* a stack of MoSe2, MoSe2 and WSe2 (bottom to top) in AbA BaB AbA stacking, sites lettered from the bottom, anions in capitals, strained to a common lattice: r2SCAN+rVV10 (remark: not checked against measurements) CBM weight on layer 2 from the bottom 54 %, CBM weight on layer 3 from the bottom 8 %
* stack of MoS2, WS2 and WS2 (bottom to top) in AbA BcB AbA stacking, stacking sequence read from the bottom up, capital letters denote anions, lattice-matched by strain: rev-vdW-DF2 with spin-orbit coupling (remark: not checked against measurements) CBM weight on layer 2 from the bottom 0.00 %, CBM weight on layer 3 from the bottom 0.00 %